[DFT (r2SCAN)] O vacancy near the a-Al₂O₃/ZnO(112̄0) interface, a-Al₂O₃ side, 0.8 Å from interface 2, local coordination 2 Al + 1 Zn (remark: one site in one model; shallow levels aren't counted; includes a wider rearrangement of the stack; a lower structure may be missing): stable charge across the gap of ZnO = 2 e